Crystal	Symmetry	Case	Functional	a [Å]	ρ_calc [g/cm³]	⟨dNN⟩ [Å]	Minimum first-shell distance around N [Å]	d_max from N to its first coordination shell [Å]	Dilatation ΔV/V [%]
cubic ordered Ga₀.₂₅Al₀.₇₅N	P4̄3m	at 5 GPa	r²SCAN	4.367	4.120	1.884	1.877	1.936	-2.260